formula, method, remark, Allen-Feldman thermal conductivity at 100 K [W/m-K], Allen-Feldman thermal conductivity at 150 K [W/m-K], Allen-Feldman thermal conductivity at 200 K [W/m-K], Allen-Feldman thermal conductivity at 250 K [W/m-K], Allen-Feldman thermal conductivity at 400 K [W/m-K], Allen-Feldman thermal conductivity at 500 K [W/m-K]
amorphous Si29.3La6.9O53.6N10.2, r2SCAN+rVV10, a learned potential made the glass; this method failed its lab check; its conductivities tend to be low, 0.366, 0.514, 0.622, 0.702, 0.846, 0.899
amorphous Ge17Ag10Se45S28, r2SCAN+rVV10, a learned potential made the glass; this method failed its lab check; its conductivities tend to be low, 0.141, 0.150, 0.153, 0.155, 0.157, 0.158